Y2TeSe2 (space group Immm), temperature: 600, carriers: holes, doping: 19 | DFT (r2SCAN) | hole mobility μh at 600 K along the second-highest-mobility axis (AMSET): 9 cm2/V·s | polar optical phonon (POP) fraction of intrinsic hole scattering at 600 K: 98 % | 1/τ_POP (holes, pure crystal, 600 K): 285.1 per ps | hole mobility at p = 10¹⁹ cm⁻³ and 600 K (AMSET): 8 cm2/V·s | p-type conductivity at p = 10¹⁹ cm⁻³ and 600 K (AMSET): 13 S/cm | peak thermoelectric power factor (PF) for holes along the most favorable axis calculated with AMSET at 600 K: 8.4 μW/(cm K²)